First-principles data

Formula  Symmetry  Case  Method  Result
FeNiPt2  P4/mmm, no. 123  neutral missing Fe atom  r²SCAN  M_tot(with vacancy) − M_tot(pristine) -3.82 Bohr magnetons
Ba2CuTeO6  I4/mmm, no. 139  -  HSE  magnetic moment per atom 0.00 μ_B/atom
NiAlIO6  P42nm, no. 102  -  HSE  theoretical lowest direct bandgap 3.20 eV; theoretical band-gap energy (incl. SOC) 3.18 eV
Y7HfGeW7O32  P1, no. 1  -  r2SCAN+U  density 7.36 g cm⁻³